{"formula": "hydroxylated wurtzite ZnO(0001), with 5.6 bridging OH per nm²", "case": "band of the bend of OH bonded to three Zn (the higher in wavenumber of 2 such; 2 modes per cell) at the reacting site before the step O-H* + SiMe3(NMe2) → O-SiMe3* + HNMe2, 1.1 nm² cell", "xc": "DFT-PBEsol", "remark": "not checked against measurements; the slab has an unscreened polarization field", "IR intensity per cell with the field normal to the surface [km/mol]": 1.7}
{"formula": "clean Si(100)-p(2×2) with buckled dimers", "case": "band of the antisymmetric C-H stretch of CH3 bonded to C (mixed with the antisymmetric C-H stretch of CH3 bonded to N; 8 modes per cell) at the reacting site after the step Hf(NEtMe)4 → Hf(NEtMe)3* + NEtMe*, 1.2 nm² cell", "xc": "DFT-PBEsol", "remark": "not checked against measurements; the product may have lower forms", "IR intensity per cell with the field normal to the surface [km/mol]": 21}
{"formula": "Q³ α-cristobalite SiO₂(101) surface (4.9 SiOH nm⁻²)", "case": "band of the umbrella of CH3 bonded to Ga (2 modes per cell) at the reacting site after the step O-H* + GaMe3 → O-GaMe2* + CH4, 1.6 nm² cell", "xc": "rev-vdW-DF2", "remark": "not checked against measurements; the product may have lower forms", "IR intensity per cell with the field normal to the surface [km/mol]": 3.4}
{"formula": "β-Si₃N₄(0001) with 6.0 NH₂/nm² and 6.0 NH/nm²", "case": "band of the rock of CH3 bonded to Si (mixed with the antisymmetric Si-C stretch of CH3 bonded to Si; the 2nd highest in wavenumber of 3 such; 2 modes per cell) at the reacting site after the step N-H* + SiMe2(NMe2)2 → N-SiMe2(NMe2)* + HNMe2, 1.5 nm² cell", "xc": "DFT-PBEsol", "remark": "not checked against measurements; the product may have lower forms; rough, from few k-points", "IR intensity per cell summed over both in-plane directions [km/mol]": 160}
{"formula": "fluorinated monoclinic HfO2(-111), with 18.3 F per nm²", "case": "band of the Hf-F stretch of F bonded to Hf (6 modes per cell), 1.3 nm² cell", "xc": "DFT-PBEsol", "remark": "not checked against measurements; rough, from few k-points", "IR intensity per cell summed over both in-plane directions [km/mol]": 310}
{"formula": "Ge(100)-(2×1), with one H on each dimer atom", "case": "band of the Ge-Cl stretch of Cl bonded to Ge (one mode per cell) at the reacting site after the step Ge-H* + HfCl4 → Ge-Cl* + HfHCl3, 1.3 nm² cell", "xc": "r2SCAN+rVV10", "remark": "not checked against measurements; this method's intensities are noisy on Si and Ge, and weak ones by twofold or more; the product may have lower forms", "IR intensity per cell with the field normal to the surface [km/mol]": 18}
{"formula": "hydroxylated α-Al₂O₃(0001) surface with 15.3 bridging OH groups per nm²", "case": "band of the symmetric Si-Cl stretch of Cl bonded to Si (mixed with the motion of the slab's own bonds; skeletal bend at Si bonded to three Cl and O; one mode per cell) at the reacting site after the step O-H* + SiCl4 → O-SiCl3* + HCl, 1.4 nm² cell", "xc": "rev-vdW-DF2", "remark": "not checked against measurements; the product may have lower forms; less sure, as it couples to atoms that were held", "IR intensity per cell with the field normal to the surface [km/mol]": 32}
{"formula": "AlN(10-10), with one NH2 on each top Al and one H on each top N", "case": "band of the bend of NH bonded to three Al (the higher in wavenumber of 2 such; one mode per cell) at the reacting site before the step N-H* + Hf(NEtMe)4 → N-Hf(NEtMe)3* + HNEtMe, 0.9 nm² cell", "xc": "rev-vdW-DF2", "remark": "not checked against measurements", "IR intensity per cell with the field normal to the surface [km/mol]": 0.0}